Computed values

Calculations on an O atom (bonded to 1 In and 2 Ga at 1.85 to 2.18 Å) in a-InGaZnO₄ at a low density of 5.24 g/cm³ (melt-quench model no. 4, without defects) with HSE06 on r2SCAN geometries (remark: such values missed their lab check; a learned potential made the glass) yield a ¹⁷O quadrupolar coupling constant C_Q of 6.43 MHz.